DFT results

Within HSE06 on r²SCAN+rVV10 geometries, zinc blende ZnS (stress-free) (remark: not checked against measurements) is found to have a VBM relative to wurtzite, aligned at the anions of -0.02 eV and a lowest unoccupied level relative to that of the wurtzite phase, aligned at the anions of -0.08 eV.
An O atom (bonded to 3 Al at 1.80 to 2.09 Å; 3.9 Å from the defect's centre; 2.7 Å into the amorphous Al2O3 from the interface) at interstitial H (charge +1; 0.1 Å into the amorphous Al2O3 from the interface) in a stack of a-Al2O3/a-SiO2 stack was studied in HSE06 (remark: one small model of the interface; includes a wider rearrangement of the stack), where its ground-state intrinsic atomic orbital charge q_IAO of O equals -0.90 e.
Within LDA, Ruddlesden-Popper Sr4Ti3O10 with 2 Ti replaced by Hf per 2 formula units (lowest-energy arrangement found, stress-free, space group P21/c, axes of the ideal Ruddlesden-Popper cell with a ≤ b) (remark: not checked against measurements; the Ruddlesden-Popper cell can't hold tilts that may lower it) is found to have an a-axis lattice constant of 3.898 Å, a b of 3.898 Å, a lattice constant c of 28.205 Å, a formula unit volume Vfu of 214.27 Å3, a ⟨B–X–B⟩ angle (B = octahedral cation, X = bridging anion) of 169.0 deg and a maximum deviation of the cell angles from 90° of 0.1 deg.
The Si–N complex (Si_Al–N_i) in 2H-AlN (charge +1, spin 1/2, about Cs symmetry, nucleus: Al with 5 N at 1.90 to 2.17 Å, 2.17 Å from the atom with the most spin) was studied in HSE06 (remark: the isotropic part lacks core polarization), where its isotropic component of the aluminum-27 hyperfine interaction equals -6.28 MHz and its axial part b of the aluminum-27 hyperfine interaction (A∥ = A_iso + 2b) equals 0.50 MHz.
Within rev-vdW-DF2, the band of the rock of CH3 bonded to C (mixed with the twist of CH2 bonded to C and Ir; twist of CH2 bonded to C and Zn; the highest in wavenumber of 3 such; 2 modes per cell) at the reacting site before the step ZnEt* → Zn* + Et* (earlier: ZnEt2 dissociates at its bond to Et) on bare Ir(111) (1.0 nm² cell) (remark: such values missed their lab check in r2SCAN+rVV10) is found to have an intensity-weighted harmonic frequency ΣI_iω_i/ΣI_i of 1195 cm-1.
Within HSE06 on r²SCAN geometries, an O atom (bonded to 1 In, 1 Ga and 2 Zn; 3.37 Å from the defect) at an O vacancy (charge +2; the missing O was bonded to 2 Ga and 1 Zn; nearest metals Ga at 2.0 Å, Zn at 2.5 Å, Zn at 3.1 Å, Ga at 3.2 Å and Zn at 3.4 Å) in amorphous mixed oxide of indium, gallium and zinc in the atomic proportions 1:3:6 (remark: such values missed their lab check; a learned potential made the glass; includes a lasting rearrangement of the glass) is found to have a nuclear quadrupole coupling constant C_Q of ¹⁷O of -3.72 MHz.
A Pt atom (bonded to 4 C, and to N of the surface) of intact adsorbed Pt(MeCp)Me3 on bare GaN(10-10) (coverage 1.01 per nm²) was studied in HSE06 ΔSCF on r²SCAN+rVV10 geometries (remark: its lab check passed, but had no case like this; partly dissociated, with a bond stretched by over 18%; its calibration, in a metal, may not carry over; at best metastable, as a reacted form is lower; less sure for a transition metal in a compound), where its Pt 4f7/2 binding energy (referenced to the vacuum level of the adsorbate-free surface, calibrated to one measured line) equals 78.70 eV.
Within PW6B95-D3(BJ)//ωB97X-D3(BJ), the protonolysis reaction RuCl4 + HN(CH3)2 → Ru(N(CH3)2)Cl3 + HCl in the gas phase (remark: the same calculation in ωB97M-V missed its lab check on transition metals' reaction enthalpies; a ground state's spin is unsure) is found to have a ΔH_rxn at 298 K of -37.4 kJ/mol.